DFT results

bare W(110), reaction [C7H5O2]* + Hf(NMe2)4 → NMe2* + [C7H5O2]Hf(NMe2)3* (Hf(NMe2)4 = tetrakis(dimethylamido)hafnium) at a full inhibitor layer of benzoic acid (bound by PhCOOH → C7H5O2* + ½ H2; 2.0 per nm²), 1.48 nm² cell by r2SCAN+rVV10 → Bader charge of the reacting W atom at the transition state 0.29 e, Bader charge of the reacting O atom at the transition state -1.30 e, Bader charge of the reacting Hf atom at the transition state 2.46 e, Bader charge of the reacting N atom at the transition state -1.16 e